First-principles data

hexagonal CaIn$_{2}$ (P6$_{3}$/mmc, #194) / phonons alone in r2SCAN, at 300 K / electron MFP at 300 K (r²SCAN, incl. SOC correction if any): 29.5 nm / r2SCAN electron-phonon resistivity at 300 K, SOC-corrected where applicable: 30.65 μΩ-cm
cubic TiNi$_{2}$ (Fd-3m, #227) / DFT (PBEsol) / ρ: 7.57 g/cc / energy relative to competing phases: 99 meV per atom / DOS at E$_{F}$: 1.29 per eV per atom
rhombohedral CsTe$_{2}$O$_{6}$(10-11) surface (R-3m, #166) / r2SCAN meta-GGA (remark: may be polar) / surface energy γ: 0.96 J m⁻²
monoclinic Gd$_{2}$ZrO$_{5}$ (P2$_{1}$/c, #14) / r2SCAN meta-GGA / ρ: 7.28 g/cc / cohesive energy: 7.21 eV per atom
SmFeAl4 (Pmma) / r2SCAN, with independent particles / k (film, λ = 193 nm): 2.41 / refractive index n of the film at 193 nm: 1.13
monoclinic Mg$_{2}$CdSe$_{3}$ (Cc, #9) / r2SCAN+rVV10 / maximum acousto-optic figure of merit M$_{2}$ for longitudinal waves: 1.16 10⁻¹⁵ s³/kg / highest value of the Brillouin figure n⁷p²/(ρv): 15.5 10⁻⁹ m² s/kg / pressure derivative of the average refractive index (dn/dP): -0.18 10⁻³ per GPa / maximum stress-optic coefficient: 20.03 per TPa
rhombohedral BaLa$_{3}$Se$_{4}$ (R-3m, #166) / r2SCAN+rVV10 / magnetic moment per atom: 0.00 μB per atom
Gd3YV4O16 (C222) / r2SCAN meta-GGA / formation energy per atom: -3.26 eV per atom
In3GeO6 (R-3) / r2SCAN meta-GGA / bulk modulus B: 160 GPa
tetragonal Sc$_{2}$ZrN$_{3}$ (I4/mmm, #139) / r2SCAN meta-GGA / percentage of the positive CTE contribution offset by negative-Grüneisen modes at 300 K (r2SCAN): 0.00 % / orientationally averaged coefficient of linear thermal expansion α$_{L}$ at 300 K from fully quasiharmonic r²SCAN calculations: 7.0 ppm/°C / mean (∂P/∂T)_V (300–1000 K, r2SCAN): 5.51 MPa/K
orthorhombic YCuIn$_{2}$ (Cmcm, #63) / r2SCAN+rVV10, with independent particles / k (film, λ = 193 nm): 2.24 / refractive index n of the film at 193 nm: 1.04 / absorber thickness for OD = 3 at λ = 193 nm: 50 nm
rhombohedral MgZrO$_{3}$ (R-3, #148), wavelength: 193 / HSE06 with independent particles / electronic contribution to the relative permittivity from HSE06 bands at the independent-particle level: 3.60 / constringence from HSE06 hybrid-functional bands: 45.6
tetragonal Fe$_{4}$Ni$_{15}$Ge (P4/mmm, #123) / r2SCAN meta-GGA / bulk modulus B: 210 GPa
rhombohedral AlGeTe$_{3}$ (R-3, #148) / r2SCAN+rVV10 / modulus of rigidity: 18 GPa / E-modulus: 45 GPa
tetragonal NaZnAs (P4/nmm, #129) / HSE06 hybrid DFT / volume: 20.5 Å^3/atom
trigonal Hf$_{2}$ON (P-3m1, #164), element: N, hole: whole / r2SCAN meta-GGA / first peak position above the first inflection point: 4.0 eV
hexagonal Nb$_{4}$GaC$_{3}$(10-12) surface (P6$_{3}$/mmc, #194) / r2SCAN meta-GGA / E$_{vac}$ − E$_{F}$: 3.50 eV
CsRb2LuTe3 (C2/m) / HSEsol (remark: without LO-TO splitting) / highest-frequency Γ mode without LO–TO splitting: 175 1/cm
hexagonal antiperovskite Ba$_{3}$SbN(21-30) surface / r2SCAN+rVV10 (remark: perhaps lowered by a distortion) / surface energy γ: 0.67 J m⁻²
tetragonal PtS (P4$_{2}$/mmc, #131), temperature: 300, mass of: S, mass: 195.0 / Boltzmann equation in r2SCAN, with S's mass set to 195 / directionally averaged κ$_{L}$ at 300 K from the r2SCAN phonon BTE with one element's mass altered: 32.19 W/m·K / lattice thermal conductivity along the most conductive direction at 300 K (BTE, r2SCAN, atomic mass of one element changed): 33.67 W/m·K / smallest principal component of the lattice thermal conductivity tensor at 300 K from the Boltzmann transport equation with r²SCAN and a modified mass for one element: 29.23 W/m·K / ratio of κ$_{ph}$ along the most conductive direction to that along the least conductive at 300 K with one element assigned a different mass (Boltzmann transport, r²SCAN meta-GGA): 1.15 / r2SCAN BTE isotope-pure κ$_{ph}$ at T = 300 K, averaged over directions, with one element assigned a different mass: 32.72 W/m·K / mean relative phonon linewidth at 300 K (BTE, r2SCAN, one element's mass changed): 0.32 %
h-YInO$_{3}$ / r2SCAN+rVV10, without spin-orbit coupling, over all directions / electron band mass: 0.41 m0
quaternary Heusler TiFeCoAl / r2SCAN meta-GGA / modulus of rigidity: 149 GPa / E-modulus: 361 GPa
popovite (Cu$_{5}$O$_{2}$(AsO$_{4}$)$_{2}$) / r2SCAN+U / frequency of the highest optical mode at q = 0 neglecting LO–TO splitting: 836 1/cm / fraction of the total IR intensity in the strongest line: 15 % / IR intensity of the strongest mode: 1390 km/mol per formula unit / volume-normalized sum of all IR mode intensities: 47.97 km/mol per Å³
Tl2CS3 (C2/c) / a learned potential, harmonic, on a structure that the potential relaxed and DFT didn't / lowest zone-center optical phonon frequency (MLIP, imaginary shown as negative): 32 1/cm / MLIP highest zone-center phonon frequency without the non-analytical correction: 930 1/cm / phonon ω$_{min}$ over cell-doubling q (ML potential, < 0 if imaginary): 18 1/cm / largest imaginary phonon frequency from a machine-learning potential (given as negative, 0 if none): 0 1/cm / phonon ω$_{max}$ (MLIP): 941 1/cm / mean phonon frequency ⟨ω⟩ (MLIP): 244 1/cm
Mg2Ir2Ge (C2/c) / r2SCAN meta-GGA / volume: 17.6 Å^3/atom
trigonal Ba$_{2}$CaO$_{3}$ (P-3m1, #164) / r2SCAN meta-GGA / volume: 18.6 Å^3/atom
orthorhombic VW$_{3}$ (Immm, #71) / r2SCAN meta-GGA / ρ: 16.43 g/cc / energy relative to competing phases: 8 meV per atom / cohesive energy: 7.23 eV per atom / DOS at E$_{F}$: 0.40 per eV per atom
trigonal Ba$_{3}$ZnTa$_{2}$O$_{9}$ (P-3m1, #164) / r2SCAN+rVV10 / volume: 13.6 Å^3/atom
triclinic AlVO$_{4}$ (P-1, #2), temperature: 300 / Boltzmann equation in the hybrid HSE06 / HSE06-BTE ⟨κ$_{l}$⟩ at 300 K: 8.43 W/m·K / smallest eigenvalue of κ$_{lat}$ (HSE06, phonon BTE, T = 300 K): 7.10 W/m·K / max/min LTC anisotropy at 300 K (DFT-HSE06 + BTE): 1.37 / mean frequency-normalised phonon linewidth at 300 K from HSE06 Boltzmann transport: 1.26 % / relative weight of the Wigner coherence term in κ$_{lat}$ at 300 K (BTE with the HSE06 hybrid functional): 7.75 %
tetragonal BiZr$_{2}$O$_{2}$ (I4/mmm, #139) / Meep, on r2SCAN / dense L/S contrast of the mask: 95.7 % / mask's best-focus shift between two pitches: 7.6 nm
tetragonal Hf$_{3}$Zr$_{2}$Si$_{4}$(112) surface (P4$_{1}$2$_{1}$2, #92) / r2SCAN meta-GGA / surface energy γ: 2.22 J m⁻²
monoclinic Sr$_{2}$YIrO$_{6}$ (P2$_{1}$/c, #14) / r2SCAN meta-GGA / formation energy per atom: -2.60 eV per atom